Computed values

compound & symmetry & system & functional & remark & result \\
\hline
B$_{2}$FeNi$_{3}$ & No. 42 & - & LDA & not the ground state & density of states within about 0.2 eV of the Fermi level 0.780 states/eV per atom; spin polarisation near the Fermi level -29.84 %; largest spin moment on one atom 1.929 μB \\
Pd & Fm-3m & (111) surface, 9.0 Å film & WC & - & density of states within about 0.2 eV of the Fermi level 2.185 states/eV per atom \\